First-principles data

- C4H9NO2Se (P-1): rVV10 (remark: doubtful) electron effective mass m* 2.21 mₑ
- ZrMoNi2Si4 (P4mm): HSE12 computed energy gap 0.00 eV
- MgPt2Al (P4/mmm): r2SCAN formation energy from the elements -1.04 eV atom⁻¹
- Sr3Cr2N8 (R-3m): HLE17 (remark: doubtful: the average over energy may be far from the value at the Fermi level itself, and can even change the other way) D(E) averaged from about 0.4 eV below to about 0.4 eV above E_F 0.124 states/eV per atom
- IrAsO2F6 (Cmmm): MS1 net magnetization 0.20 μB per atom
- W2VSnS8 (Imm2), (010) plane strained biaxially by -0.75%: HSE12s computed energy gap 0.00 eV
- FePd4Ni4 (I4/mmm): PBEsol atomic volume 12.5 Å³ per atom
- Rh3PtCu4 (P2/m), under 8 GPa pressure: BLYP D(E) averaged from about 0.2 eV below to about 0.2 eV above E_F 0.835 states/eV per atom